Task: estimate the r2SCAN meta-GGA result for V2YTbO8 in No. 119.
Answer: shortest V–O distance 1.71 Å, shortest Tb–O distance 2.31 Å and shortest Y–O distance 2.31 Å

Task: estimate the r2SCAN meta-GGA result for Li2BaNpF8 in C2.
Answer: shortest Li–F distance 1.89 Å, shortest Np–F distance 2.23 Å and shortest Ba–F distance 2.59 Å

Task: estimate the r2SCAN meta-GGA result for Ga2Au5Cu2 in No. 12.
Answer: shortest Au–Ga distance 2.62 Å and shortest Cu–Au distance 2.64 Å

Q: What does r²SCAN+rVV10 give for RbGdSe4 in P4/nbm?
A: The Se–Se nearest-neighbor distance is 2.40 Å, the shortest Gd–Se distance is 3.00 Å and the shortest Rb–Se distance is 3.52 Å.

Q: What does r2SCAN meta-GGA give for RhNiB in No. 216?
A: The shortest Ni–B distance is 2.18 Å and the shortest Rh–B distance is 2.18 Å.

Q: What does r²SCAN+rVV10 give for InP (indium(III) phosphide) in No. 136?
A: The shortest In–P distance is 2.53 Å.

Task: estimate the r²SCAN+rVV10 result for C18H15AgN4O4 in No. 2.
Answer: shortest C–H distance 1.08 Å, shortest O–H distance 1.21 Å, shortest C–O distance 1.23 Å, shortest C–N distance 1.32 Å and shortest Ag–N distance 2.13 Å

Task: estimate the r²SCAN+rVV10 result for C14H19ClO in No. 11.
Answer: shortest C–H distance 1.08 Å, shortest C–O distance 1.22 Å, C–C nearest-neighbor distance 1.38 Å and shortest C–Cl distance 1.81 Å

Task: estimate the r²SCAN+rVV10 result for Pu3PbK3Se8 in No. 166.
Answer: shortest Pu–Se distance 2.85 Å, shortest Pb–Se distance 3.05 Å and shortest K–Se distance 3.28 Å

Task: estimate the r²SCAN+rVV10 result for K2Sb2TeSe3 in No. 1.
Answer: shortest Sb–Se distance 2.57 Å, shortest Sb–Te distance 2.81 Å and shortest K–Se distance 3.25 Å

Task: estimate the r2SCAN meta-GGA result for ThLiAsO in No. 129.
Answer: shortest Th–O distance 2.40 Å and shortest Li–As distance 2.59 Å

Task: estimate the r²SCAN+rVV10 result for Sr3CaRh in C2221.
Answer: shortest Ca–Rh distance 2.83 Å and shortest Sr–Rh distance 2.87 Å

Q: What does r2SCAN meta-GGA give for NiZr5Sb9 in No. 85?
A: The shortest Ni–Sb distance is 2.53 Å and the shortest Zr–Sb distance is 2.95 Å.

Q: What does r2SCAN meta-GGA give for In3ZnY4 in No. 123?
A: The shortest Y–Zn distance is 3.08 Å and the shortest Y–In distance is 3.24 Å.

Q: What does r²SCAN+rVV10 give for Cu2At3 in Imm2?
A: The shortest Cu–At distance is 2.62 Å.

Q: What does r²SCAN+rVV10 give for Ge2SiF8 in No. 12?
A: The shortest Si–F distance is 1.69 Å and the shortest Ge–F distance is 1.87 Å.

Q: What does r2SCAN meta-GGA give for Ga3Pd4Mg in No. 166?
A: The shortest Pd–Ga distance is 2.53 Å and the shortest Mg–Pd distance is 2.73 Å.

Q: What does r2SCAN meta-GGA give for ScCo5 in P6/mmm?
A: The Co–Co nearest-neighbor distance is 2.38 Å and the shortest Sc–Co distance is 2.75 Å.

Q: What does r2SCAN meta-GGA give for Sc2ZnC in P63/mmc?
A: The shortest Sc–C distance is 2.28 Å and the shortest Sc–Zn distance is 3.00 Å.

Task: estimate the r²SCAN+U result for ZrFeSbO6 in No. 149.
Answer: shortest Sb–O distance 1.98 Å, shortest Fe–O distance 2.02 Å and shortest Zr–O distance 2.13 Å

Q: What does r2SCAN meta-GGA give for Y7La in No. 225?
A: The shortest La–Y distance is 3.64 Å and the Y–Y nearest-neighbor distance is 3.64 Å.

Q: What does r2SCAN meta-GGA give for Zn3PtTi4 in No. 51?
A: The shortest Ti–Zn distance is 2.73 Å and the shortest Ti–Pt distance is 2.77 Å.

Q: What does r2SCAN meta-GGA give for Y6Si2TeS3 in No. 12?
A: The shortest Y–S distance is 2.75 Å, the shortest Y–Si distance is 2.80 Å and the shortest Y–Te distance is 3.03 Å.

Task: estimate the r2SCAN meta-GGA result for Ti2PdS4 in No. 12.
Answer: shortest Ti–S distance 2.41 Å and shortest Pd–S distance 2.50 Å